Computed values

formula; case; functional; remark; WF at 8.2 per nm² [eV]; mean atoms-in-molecules (Bader) net charge per adsorbate at 8.2 per square nanometre [e]
CsCl-type RuSi(110) slab with Ru/Si termination and a CN adsorbate layer; periodic surface cell of 0.97 square nanometres; rev-vdW-DF2; the surface itself rearranges; 6.71; -0.86